Formula, System, Theory, Remark, Result
"Ga-substituted rutile TiO₂ (8-f.u. supercell, 2 Ga_Ti, 1 oxygen vacancy)", "coherent (101) epitaxy on IrO₂, most stable of the configurations tested, P1, ideal rutile setting, single-domain state at 0 K, strain held fixed", DFT-PBEsol, the same calculation in r2SCAN+rVV10 missed its lab check; for one orientation of the dopants; undoped rutile TiO2 comes out much too soft, "effective dielectric constant perpendicular to the film plane over a ±1 MV/cm field range 87.5; induced out-of-plane polarisation at a field of 1 MV/cm, in the stiffer sense 6.85 μC/cm2; electrostatic energy density stored at 1 MV/cm in the dielectrically stiffer direction along the film normal 3.33 J/cm³"
perovskite SrTiO₃ supercell of 8 formula units with 1 Ti replaced by In and another 1 by Ta, "energetically preferred among the configurations studied, no residual stress, space group No. 8 (Cm), a ≤ b ≤ c (pseudocubic), monodomain at 0 K with strain held fixed", DFT (LDA), "the same calculation in r2SCAN+rVV10 missed its lab check; functionals give different space groups; the cell is polar, so this may be a frozen ferroelectric's response; omits the quantum motion that keeps real SrTiO3 non-polar", "large-signal permittivity along b over ±1 MV/cm 150; field-induced polarization at 1 MV/cm along the b axis, for the stiffer field polarity 12.71 μC/cm2; energy-storage density W at E = 1 MV/cm (E ∥ b, stiffer polarity) 4.61 J/cm³; change in polarization on applying 1 MV/cm along the softer of the ±b directions 13.69 μC/cm2; energy storage density at 1 MV/cm along b, in the softer direction 4.72 J/cm³"
a (110) superlattice of rutile TiO2 and SiO2, "3 and 1 cation planes in turn, stress-free, space group Pmma, the ideal rutile cell's axes a ≤ b, single domain at 0 K and fixed strain", DFT-PBEsol, the same calculation in r2SCAN+rVV10 missed its lab check; functionals give different space groups; undoped rutile TiO2 comes out much too soft, out-of-plane dielectric constant between fields of ±1 MV/cm 46.9; change in cross-plane polarization from 0 to 1 MV/cm 4.07 μC/cm2; volumetric energy density on charging to 1 MV cm⁻¹ perpendicular to the layer planes 2.02 J/cm³
perovskite SrTiO₃ supercell of 4 formula units with 1 Ti replaced by Sc and another 1 by Nb, "lowest-energy configuration found, zero stress, space group P1, pseudocubic axes a ≤ b ≤ c, single-domain response at 0 K and constant strain", DFT-PBEsol, "the same calculation in r2SCAN+rVV10 missed its lab check; functionals disagree on how polar it is; the cell is polar, so this may be a frozen ferroelectric's response; omits the quantum motion that keeps real SrTiO3 non-polar", "ΔD/(ε0 ΔE) along c between E = ±1 MV/cm 117; P(1 MV/cm) − P(0) along c in the stiffer sense 8.95 μC/cm2; electrostatic energy density stored under a c-axis field of 1 MV/cm in the stiffer sense 3.94 J/cm³; ΔPc at 1 MV/cm (E ∥ c, softer sense) 11.54 μC/cm2; stored energy density at 1 MV/cm along c (softer field polarity) 5.23 J/cm³"
"Y-substituted rutile TiO₂ (8-f.u. supercell, 2 Y_Ti, 1 oxygen vacancy)", "lowest arrangement found, (110) film clamped to the lattice of SnO2, space group Imm2, the ideal rutile cell's axes a ≤ b, single domain at 0 K and fixed strain", DFT-PBEsol, the same calculation in r2SCAN+rVV10 missed its lab check; for one orientation of the dopants; undoped rutile TiO2 comes out much too soft, "effective dielectric constant perpendicular to the film plane over a ±1 MV/cm field range 14.3; P_ind normal to the film (E = 1 MV/cm) 1.18 μC/cm2; stored energy density U (E = 1 MV/cm, out of plane) 0.59 J/cm³"
Ba₂ZrO₄ in the Ruddlesden-Popper structure, "film orientation: (001), biaxial strain: -2%, SG: I4/mmm, axes: ideal RP cell, a ≤ b, T: 0 K, single domain, constant strain", r2SCAN+rVV10 with PBEsol's Born charges and ε∞, not checked against measurements, "effective dielectric constant perpendicular to the film plane over a ±1 MV/cm field range 22.5; P_ind normal to the film (E = 1 MV/cm) 1.90 μC/cm2; stored energy density U (E = 1 MV/cm, out of plane) 0.96 J/cm³"
"TiO₂:Sn (rutile, 1 Sn_Ti in 8 f.u.)", "coherent (001) film at 0% biaxial strain, one C2/m domain, ideal rutile axes chosen so that a ≤ b, 0 K, strain held constant", r2SCAN+rVV10 with PBEsol's Born charges and ε∞, this method missed its lab check; undoped rutile TiO2 comes out much too soft, "effective dielectric constant perpendicular to the film plane over a ±1 MV/cm field range 182; P_ind normal to the film (E = 1 MV/cm) 16.03 μC/cm2; stored energy density U (E = 1 MV/cm, out of plane) 7.32 J/cm³"
CaTiO₃ in its perovskite form, "(001) film biaxially strained by +1%, space group P21, axes apc ≤ bpc, single-domain state at 0 K, mechanically clamped", DFT (LDA), "the same calculation in r2SCAN+rVV10 missed its lab check; functionals disagree on how polar it is; the cell is polar, so this may be a frozen ferroelectric's response; its symmetry isn't settled; r2SCAN+rVV10 overestimates undoped CaTiO3's permittivity", "effective dielectric constant perpendicular to the film plane over a ±1 MV/cm field range 115; P_ind normal to the film (E = 1 MV/cm) 10.08 μC/cm2; stored energy density U (E = 1 MV/cm, out of plane) 4.56 J/cm³"
rutile TiO2 with 1 Sc for Ti and 1 Ta for Ti in 16 formula units, "lowest arrangement found, stress-free, space group Fmm2, the ideal rutile cell's axes a ≤ b, single domain at 0 K and fixed strain", r2SCAN+rVV10 with PBEsol's Born charges and ε∞, "this method missed its lab check; functionals disagree on how polar it is; the cell is polar, so this may be a frozen ferroelectric's response; its symmetry isn't settled; undoped rutile TiO2 comes out much too soft", "large-signal permittivity along b over ±1 MV/cm 223; induced dielectric polarization P_ind (E ∥ b, 1 MV/cm) 19.70 μC/cm2; charged energy density for a b-axis field of 1 MV/cm 6.08 J/cm³"
Hf-substituted perovskite SrTiO₃ (1 Hf on Ti sites per 4 formula units), "fully strained (001) film on SrRuO₃, space group P4, axes apc ≤ bpc, single domain, T = 0 K, fixed strain", r2SCAN+rVV10 with PBEsol's Born charges and ε∞, "this method missed its lab check; functionals give different space groups; for one orientation of the dopants; the cell is polar, so this may be a frozen ferroelectric's response; omits the quantum motion that keeps real SrTiO3 non-polar", "effective dielectric constant perpendicular to the film plane over a ±1 MV/cm field range 44.0; induced out-of-plane polarisation at a field of 1 MV/cm, in the stiffer sense 3.50 μC/cm2; electrostatic energy density stored at 1 MV/cm in the dielectrically stiffer direction along the film normal 1.69 J/cm³"
Y/Al co-doped CaTiO₃ perovskite (6 Y replacing Ca and 6 Al replacing Ti per 8 f.u.), "one quasi-random cell, stress-free, space group Pm, pseudocubic axes a ≤ b ≤ c, single domain at 0 K and fixed strain", r2SCAN+rVV10 with PBEsol's Born charges and ε∞, not checked against measurements; the perovskite cell's tilts and polarity may come from its cation order; r2SCAN+rVV10 overestimates undoped CaTiO3's permittivity, secant permittivity along a between ±1 MV/cm 24.2; Pa(1 MV/cm) − Pa(0) 2.05 μC/cm2; a-axis stored energy density U at 1 MV/cm 1.03 J/cm³
(001)-oriented rock-salt SrO/BaO superlattice, "2 and 2 cation planes in turn, stress-free, space group P4/nmm, pseudocubic axes a ≤ b, single domain at 0 K and fixed strain", r2SCAN+rVV10 with PBEsol's Born charges and ε∞, not checked against measurements, out-of-plane dielectric constant between fields of ±1 MV/cm 27.6; change in cross-plane polarization from 0 to 1 MV/cm 2.35 μC/cm2; volumetric energy density on charging to 1 MV cm⁻¹ perpendicular to the layer planes 1.17 J/cm³
perovskite SrTiO₃ supercell of 8 formula units with 1 Ti replaced by Al and another 1 by Nb, "lowest-energy configuration found, zero stress, space group Pm, pseudocubic axes a ≤ b ≤ c, single-domain response at 0 K and constant strain", DFT-PBEsol, "the same calculation in r2SCAN+rVV10 missed its lab check; the cell is polar, so this may be a frozen ferroelectric's response; omits the quantum motion that keeps real SrTiO3 non-polar", "ΔD/(ε0 ΔE) along c between E = ±1 MV/cm 158; induced polarization ΔPc (E ∥ c, 1 MV/cm) 13.88 μC/cm2; energy-storage density W at E = 1 MV/cm (E ∥ c) 4.70 J/cm³"
perovskite CaHfO3, "(001) film at -1% biaxial strain, space group P21/m, pseudocubic axes a ≤ b, single domain at 0 K and fixed strain", r2SCAN+rVV10 with PBEsol's Born charges and ε∞, not checked against measurements, "effective dielectric constant perpendicular to the film plane over a ±1 MV/cm field range 24.8; P_ind normal to the film (E = 1 MV/cm) 2.11 μC/cm2; stored energy density U (E = 1 MV/cm, out of plane) 1.05 J/cm³"
anatase TiO2 with 1 La for Ti and 1 Cl for O in 8 formula units, "lowest arrangement found, stress-free, space group Cm, the ideal anatase cell's axes a ≤ b, single domain at 0 K and fixed strain", DFT-PBEsol, the same calculation in r2SCAN+rVV10 missed its lab check; the anatase cell is partly reconstructed; its symmetry isn't settled, secant permittivity along a between ±1 MV/cm 35.1; Pa(1 MV/cm) − Pa(0) 3.02 μC/cm2; a-axis stored energy density U at 1 MV/cm 1.50 J/cm³
anatase TiO2 with 1 Zn for Ti and 1 O vacancy in 12 formula units, "lowest arrangement found, stress-free, space group Cm, the ideal anatase cell's axes a ≤ b, single domain at 0 K and fixed strain", DFT (LDA), the same calculation in r2SCAN+rVV10 missed its lab check, "large-signal permittivity along b over ±1 MV/cm 40.2; field-induced polarization at 1 MV/cm along the b axis, for the stiffer field polarity 3.47 μC/cm2; energy-storage density W at E = 1 MV/cm (E ∥ b, stiffer polarity) 1.73 J/cm³; change in polarization on applying 1 MV/cm along the softer of the ±b directions 3.48 μC/cm2; energy storage density at 1 MV/cm along b, in the softer direction 1.74 J/cm³"
Ca-substituted perovskite SrTiO₃ (5 Ca on Sr sites per 8 formula units), "one quasi-random cell, stress-free, space group Pm, pseudocubic axes a ≤ b ≤ c, single domain at 0 K and fixed strain", DFT-PBEsol, "the same calculation in r2SCAN+rVV10 missed its lab check; the perovskite cell's tilts and polarity may come from its cation order; the cell is polar, so this may be a frozen ferroelectric's response; omits the quantum motion that keeps real SrTiO3 non-polar", secant permittivity along a between ±1 MV/cm 201; Pa(1 MV/cm) − Pa(0) 17.71 μC/cm2; a-axis stored energy density U at 1 MV/cm 6.40 J/cm³
TiO₂ in the rutile structure, "(001) film clamped to the lattice of WO2, space group I-4, the ideal rutile cell's axes a ≤ b, single domain at 0 K and fixed strain", r2SCAN+rVV10 with PBEsol's Born charges and ε∞, this method missed its lab check; undoped rutile TiO2 comes out much too soft, "effective dielectric constant perpendicular to the film plane over a ±1 MV/cm field range 73.4; P_ind normal to the film (E = 1 MV/cm) 6.41 μC/cm2; stored energy density U (E = 1 MV/cm, out of plane) 3.19 J/cm³"
rutile-structured TiO₂ with 1 yttrium substituted for titanium and 1 interstitially incorporated hydrogen per 16 formula units, "lowest-energy configuration found, relaxed to zero stress, space group P1, ideal rutile axes with a ≤ b, single domain at 0 K and constant strain", DFT (LDA), "the same calculation in r2SCAN+rVV10 missed its lab check; the rutile cell can't hold a distortion that may lower it; the cell is polar, so this may be a frozen ferroelectric's response; undoped rutile TiO2 comes out much too soft", "ΔD/(ε0 ΔE) along c between E = ±1 MV/cm 230; P(1 MV/cm) − P(0) along c in the stiffer sense 16.15 μC/cm2; electrostatic energy density stored under a c-axis field of 1 MV/cm in the stiffer sense 7.38 J/cm³; ΔPc at 1 MV/cm (E ∥ c, softer sense) 24.44 μC/cm2; stored energy density at 1 MV/cm along c (softer field polarity) 10.97 J/cm³"
anatase TiO₂ supercell of 8 formula units with 1 Ti replaced by Er and 1 H added interstitially, "most stable configuration found, fully relaxed cell, monoclinic Cm, parent anatase axes with a ≤ b, monodomain, constant strain, T = 0 K", r2SCAN+rVV10 with PBEsol's Born charges and ε∞, "this method missed its lab check; functionals disagree on whether it's polar; the cell is polar, so this may be a frozen ferroelectric's response", "large-signal permittivity along b over ±1 MV/cm 74.2; field-induced polarization at 1 MV/cm along the b axis, for the stiffer field polarity 5.59 μC/cm2; energy-storage density W at E = 1 MV/cm (E ∥ b, stiffer polarity) 2.43 J/cm³; change in polarization on applying 1 MV/cm along the softer of the ±b directions 7.38 μC/cm2; energy storage density at 1 MV/cm along b, in the softer direction 2.91 J/cm³"
a (001) superlattice of perovskite SrTiO3 and SrHfO3, "1 and 1 cation planes in turn, stress-free, space group Pc, pseudocubic axes a ≤ b, single domain at 0 K and fixed strain", DFT-PBEsol, "the same calculation in r2SCAN+rVV10 missed its lab check; the cell is polar, so this may be a frozen ferroelectric's response; its symmetry isn't settled; omits the quantum motion that keeps real SrTiO3 non-polar", "out-of-plane dielectric constant between fields of ±1 MV/cm 48.9; polarization induced by 1 MV/cm (normal to the layers, in the stiffer sense) 4.21 μC/cm²; energy density stored at 1 MV/cm (normal to the layers, in the stiffer sense) 2.09 J/cm³; polarization induced by 1 MV/cm (normal to the layers, in the softer sense) 4.28 μC/cm²; energy density stored at 1 MV/cm (normal to the layers, in the softer sense) 2.14 J/cm³"
Si-substituted anatase TiO₂ (1 Si on Ti sites per 8 formula units), "film with 0% equibiaxial strain in the (001) plane, P-42m symmetry, ideal anatase axes ordered a ≤ b, monodomain, cell fully clamped, 0 K", r2SCAN+rVV10 with PBEsol's Born charges and ε∞, this method missed its lab check, "effective dielectric constant perpendicular to the film plane over a ±1 MV/cm field range 23.9; P_ind normal to the film (E = 1 MV/cm) 2.03 μC/cm2; stored energy density U (E = 1 MV/cm, out of plane) 1.01 J/cm³"
rutile-phase TiO₂ containing 2 In in place of Ti and 2 Cl in place of O per 8 formula units, "lowest arrangement found, stress-free, space group Imma, the ideal rutile cell's axes a ≤ b, single domain at 0 K and fixed strain", DFT (LDA), the same calculation in r2SCAN+rVV10 missed its lab check; undoped rutile TiO2 comes out much too soft, "large-signal permittivity along b over ±1 MV/cm 91.8; induced dielectric polarization P_ind (E ∥ b, 1 MV/cm) 8.04 μC/cm2; charged energy density for a b-axis field of 1 MV/cm 3.73 J/cm³"
"MgO:Be (rock salt, 3 Be_Mg in 16 f.u.)", "energetically preferred among the configurations studied, no residual stress, space group No. 8 (Cm), a ≤ b ≤ c (pseudocubic), monodomain at 0 K with strain held fixed", DFT (LDA), "not checked against measurements; r2SCAN+rVV10 misses the rise in permittivity seen in real (Be,Mg)O films", secant permittivity along a between ±1 MV/cm 9.18; Pa(1 MV/cm) − Pa(0) 0.72 μC/cm2; a-axis stored energy density U at 1 MV/cm 0.36 J/cm³
Zr-substituted perovskite CaTiO₃ (6 Zr on Ti sites per 8 formula units), "single stress-free SQS, space group P21, pseudocubic axes a ≤ b ≤ c, single-domain response at 0 K and constant strain", DFT-PBEsol, "not checked against measurements; the cell is polar, so this may be a frozen ferroelectric's response; r2SCAN+rVV10 overestimates undoped CaTiO3's permittivity", "ΔD/(ε0 ΔE) along c between E = ±1 MV/cm 47.5; P(1 MV/cm) − P(0) along c in the stiffer sense 4.08 μC/cm2; electrostatic energy density stored under a c-axis field of 1 MV/cm in the stiffer sense 2.04 J/cm³; ΔPc at 1 MV/cm (E ∥ c, softer sense) 4.16 μC/cm2; stored energy density at 1 MV/cm along c (softer field polarity) 2.06 J/cm³"
(111)-oriented SrTiO₃/SrSnO₃ perovskite superlattice, "alternating 3 and 1 cation layers, zero-stress cell, space group C2/m, pseudocubic axes a ≤ b ≤ c, single domain, 0 K, constant strain", DFT-PBEsol, the same calculation in r2SCAN+rVV10 missed its lab check; its symmetry isn't settled; omits the quantum motion that keeps real SrTiO3 non-polar, out-of-plane dielectric constant between fields of ±1 MV/cm 61.9; change in cross-plane polarization from 0 to 1 MV/cm 5.39 μC/cm2; volumetric energy density on charging to 1 MV cm⁻¹ perpendicular to the layer planes 2.68 J/cm³
rutile TiO₂/SiO₂ (100) superlattice, "2 and 1 cation planes in turn, stress-free, space group Pnnm, the ideal rutile cell's axes, single domain at 0 K and fixed strain", DFT (LDA), the same calculation in r2SCAN+rVV10 missed its lab check; undoped rutile TiO2 comes out much too soft, out-of-plane dielectric constant between fields of ±1 MV/cm 29.8; change in cross-plane polarization from 0 to 1 MV/cm 2.55 μC/cm2; volumetric energy density on charging to 1 MV cm⁻¹ perpendicular to the layer planes 1.27 J/cm³
Ruddlesden-Popper Ca3Zr2O7, "(001) film at 0% biaxial strain, space group Cmc21, the ideal Ruddlesden-Popper cell's axes a ≤ b, single domain at 0 K and fixed strain", DFT (LDA), not checked against measurements, "effective dielectric constant perpendicular to the film plane over a ±1 MV/cm field range 23.5; P_ind normal to the film (E = 1 MV/cm) 1.99 μC/cm2; stored energy density U (E = 1 MV/cm, out of plane) 1.00 J/cm³"
La/Al co-doped SrTiO₃ perovskite (1 La replacing Sr and 1 Al replacing Ti per 4 f.u.), "lowest arrangement found, (111) film at -2% biaxial strain, space group P1, pseudocubic axes a ≤ b ≤ c, single domain at 0 K and fixed strain", DFT-PBEsol, "the same calculation in r2SCAN+rVV10 missed its lab check; for one orientation of the dopants; the cell is polar, so this may be a frozen ferroelectric's response; omits the quantum motion that keeps real SrTiO3 non-polar", "effective dielectric constant perpendicular to the film plane over a ±1 MV/cm field range 77.4; induced out-of-plane polarisation at a field of 1 MV/cm, in the stiffer sense 6.42 μC/cm2; electrostatic energy density stored at 1 MV/cm in the dielectrically stiffer direction along the film normal 3.07 J/cm³"
"Sc-substituted rutile TiO₂ (8-f.u. supercell, 2 Sc_Ti, 1 oxygen vacancy)", "lowest-energy config. found, (110) film, +2% biaxial strain, SG Cm, ideal rutile axes a ≤ b, single-domain, 0 K, const. strain", DFT-PBEsol, "the same calculation in r2SCAN+rVV10 missed its lab check; functionals disagree on whether it's polar; for one orientation of the dopants; the cell is polar, so this may be a frozen ferroelectric's response; undoped rutile TiO2 comes out much too soft", "effective dielectric constant perpendicular to the film plane over a ±1 MV/cm field range 24.1; induced out-of-plane polarisation at a field of 1 MV/cm, in the stiffer sense 1.94 μC/cm2; electrostatic energy density stored at 1 MV/cm in the dielectrically stiffer direction along the film normal 0.96 J/cm³"
rutile TiO₂ codoped with 1 Be_Ti and 2 Sb_Ti per 8 f.u., "lowest-energy configuration found, relaxed to zero stress, space group P1, ideal rutile axes with a ≤ b, single domain at 0 K and constant strain", DFT (LDA), "the same calculation in r2SCAN+rVV10 missed its lab check; the rutile cell is partly reconstructed; the cell is polar, so this may be a frozen ferroelectric's response; undoped rutile TiO2 comes out much too soft", "large-signal permittivity along b over ±1 MV/cm 37.1; field-induced polarization at 1 MV/cm along the b axis, for the stiffer field polarity 3.13 μC/cm2; energy-storage density W at E = 1 MV/cm (E ∥ b, stiffer polarity) 1.54 J/cm³; change in polarization on applying 1 MV/cm along the softer of the ±b directions 3.27 μC/cm2; energy storage density at 1 MV/cm along b, in the softer direction 1.64 J/cm³"
rutile TiO2, "(001) film clamped to the lattice of SnO2, space group I-4, the ideal rutile cell's axes a ≤ b, single domain at 0 K and fixed strain", DFT (LDA), the same calculation in r2SCAN+rVV10 missed its lab check; undoped rutile TiO2 comes out much too soft, "effective dielectric constant perpendicular to the film plane over a ±1 MV/cm field range 197; P_ind normal to the film (E = 1 MV/cm) 17.38 μC/cm2; stored energy density U (E = 1 MV/cm, out of plane) 8.95 J/cm³"